Calculated properties

crystal, system, theory, remark, peak photoabsorption cross section in the single-peaked O K-edge spectrum [Mb]
non-crystalline Ga-Zn oxide of metal composition Ga:Zn = 1:1, "O atom (neighbours Ga at 1.81 Å (which has 4 O), Zn at 1.88 Å (4 O), Zn at 1.96 Å (4 O)), quenched sample no. 5, free of defects, convolved with a 1 eV broadening function, energies calibrated on the observed peak of ZnO", LAK with a full core hole on r2SCAN geometries, not checked against measurements; a learned potential made the glass, 1.12